Compound	Space group	Functional	Remark	Formation enthalpy [eV atom⁻¹]
tetragonal FeRh2Al3	P4/mmm	SCAN	doubtful: it includes the strain energy of another functional's geometry	-0.98